DFT results

Q: What does DFT (PBE) give for the (110) surface of CoAl3 [P4/mmm] (9.7 Å film)?
A: The E_surf is 1.6 J m⁻².

Q: What does SevenNet-0 (machine-learned potential) give for the (11-20) surface of MgCdZnO3 [P3m1] (9.4 Å film)?
A: The E_surf is 1.2 J m⁻².

Q: What does DFT (LDA) give for the (11-20) surface of ScAlN2 [R-3m] (7.6 Å film) (remark: doubtful: it includes the strain energy of another functional's geometry)?
A: The E_surf is 3.2 J m⁻².

Q: What does DFT (PBEsol) give for the (11-20) surface plane of hexagonal WP [No. 187] (11.2 Å thick film)?
A: The E_surf is 2.6 J m⁻².

Q: What does DFT (PBEsol) give for the (11-20) surface of TiNiSi4 [R-3m] (3.6 Å film)?
A: The E_surf is 1.6 J m⁻².

Task: estimate the DFT (PBEsol) result for the (010) surface plane of monoclinic HgP4 [No. 14] (15.6 Å thick film).
Answer: E_surf 0.6 J m⁻²

Q: What does DFT (LDA) give for the (100) surface plane of orthorhombic CoNiSi4 [No. 59] (7.6 Å thick film) (remark: doubtful: it includes the strain energy of another functional's geometry)?
A: The E_surf is 2.0 J m⁻².

Task: estimate the EAM (force field) result for the (010) surface plane of orthorhombic ordered W0.5Mo0.5 [No. 65] (11.1 Å thick film).
Answer: E_surf 2.4 J m⁻²

Task: estimate the SevenNet-0 (machine-learned potential) result for the (110) surface plane of half-Heusler NbFeSb (4.2 Å thick film).
Answer: E_surf 1.4 J m⁻²

Task: estimate the DFT (PBEsol) result for the (11-20) surface of AlBN2 [R3m] (11.4 Å film) (remark: doubtful: the cells may differ in a second way, such as a distortion that only some of them made, so their differences needn't come from the stated change).
Answer: E_surf 0.6 J m⁻²

Task: estimate the DFT (PBEsol) result for the (001) surface plane of cubic LiF [No. 225] (4.0 Å thick film).
Answer: E_surf 0.3 J m⁻²
Measurements on LiF (Fm-3m) find a surface energy of 0.34 J/m² (single crystal, solid-vapour).

Q: What does DFT (r2SCAN) give for the (010) surface of GeSiO4 [Cmmm] (12.3 Å film) (remark: doubtful: it includes the strain energy of another functional's geometry)?
A: The E_surf is 1.3 J m⁻².

Task: estimate the DFT (PBEsol) result for the (0001) surface plane of corundum-type In2O3 [No. 167] (7.2 Å thick film).
Answer: E_surf 1.1 J m⁻²

Q: What does DFT (PBE) give for the (010) surface plane of monoclinic BaSeS [No. 9] (9.8 Å thick film)?
A: The E_surf is 0.5 J m⁻².

Q: What does AM05 give for the (10-10) surface of HfN [P63/mmc] (8.2 Å film) (remark: doubtful: it includes the strain energy of another functional's geometry)?
A: The E_surf is 2.5 J m⁻².

Q: What does DFT (PBE) give for the (001) surface plane of scheelite LaNbO4 (11.7 Å thick film)?
A: The E_surf is 0.6 J m⁻².